Q: What does SevenNet-0 (machine-learned potential) give for PdMn$_2$Hf$_3$ (P4/mmm, #123)?
A: The heat of formation is -0.42 eV per atom.

Task: estimate the PET-OMat-S (machine-learned potential) result for SnCdS$_2$ (Pmmm, #47).
Answer: heat of formation -0.45 eV per atom